formula; system; method; remark; Arrhenius activation energy of the reaction from the adsorbed state at 400 °C [eV]; log10 of the first-order rate constant for reaction of the adsorbed species, in s⁻¹, at 400 °C; log10(k_rev/s⁻¹) at 400 °C; log10 of the probability of reaction per gas-surface collision at 400 °C
amorphous HfO2 with 6.7 OH per nm²; "reaction O-H* + MoO2Cl2 → O-MoO2Cl* + HCl at a full inhibitor layer of bis(dimethylamino)dimethylsilane (bound by SiMe2(NMe2)2 + H* → SiC4H12N* + C2H7N; 1.7 per nm²), 1.19 nm² cell, gas at 10 Pa"; transition-state theory on optB88-vdW//r²SCAN+rVV10; "not checked against measurements; a structure isn't fully relaxed; from a constrained structure, not a true saddle; one patch of a glass that a learned potential made; with estimated vibrations"; 0.76; 7.5; 12.4; 0.0